At the r²SCAN+rVV10 level, a surface Cu atom (bonded to 9 Cu, and to N of the adsorbate; 0.2 Å above the adsorbate-free surface's top heavy atom; one of 2 alike) beside the adsorbed product of the step Ti(NMe2)4 → Ti(NMe2)3* + NMe2* on pristine Cu(111) (coverage 1.14 per nm²) (remark: the product may have lower forms) shows a Cu-Cu bond length (min) of 2.52 angstrom, a length of the longest copper–copper bond of 2.63 angstrom and a Cu–N bond length to the adsorbate of 2.02 angstrom.